DFT results

According to r2SCAN, Ag8Cu8Hg7NiGe8S32 [C2] has a computed E<sub>g</sub> of 0.27 eV.